First-principles data

Ta4NiSi (I422) by r²SCAN => magnitude of CQ(Ni) 13.3 MHz, highest zero-field quadrupole resonance frequency of the Ni nuclei 6.67 MHz, electric field gradient Vzz at Si 1.81 ×10²¹ V/m², ηQ(Si) 0.00
Ba4SrO5 (I4/m) by r²SCAN => magnitude of CQ(Sr) 33.3 MHz, highest zero-field quadrupole resonance frequency of the Sr nuclei 5.55 MHz
CaHf2WO8 (Cmmm) by r²SCAN => magnitude of CQ(Hf) 1511 MHz, highest zero-field quadrupole resonance frequency of the Hf nuclei 315 MHz, electric field gradient Vzz at W 24.0 ×10²¹ V/m², ηQ(W) 0.17
Ni2ZnSi2 (P-3m1) by r²SCAN => magnitude of CQ(Zn) 26.0 MHz, highest zero-field quadrupole resonance frequency of the Zn nuclei 7.79 MHz, electric field gradient Vzz at Si -4.35 ×10²¹ V/m², ηQ(Si) 0.00
BaPd2In (P63/mmc) by r²SCAN => magnitude of CQ(Pd) 145 MHz, highest zero-field quadrupole resonance frequency of the Pd nuclei 43.4 MHz, electric field gradient Vzz at In 19.7 ×10²¹ V/m², ηQ(In) 0.00, magnitude of CQ(In) 368 MHz, highest zero-field quadrupole resonance frequency of the In nuclei 61.3 MHz
ZrNb2Ru3 (P4/mmm) by r²SCAN => magnitude of CQ(Nb) 0.871 MHz, highest zero-field quadrupole resonance frequency of the Nb nuclei 0.145 MHz
TiNi4Pt (P6/mmm) by r²SCAN => magnitude of CQ(Ni) 7.10 MHz, highest zero-field quadrupole resonance frequency of the Ni nuclei 3.55 MHz
CsSrRhO3 (C2/m) by r²SCAN => magnitude of CQ(Sr) 20.2 MHz, highest zero-field quadrupole resonance frequency of the Sr nuclei 3.30 MHz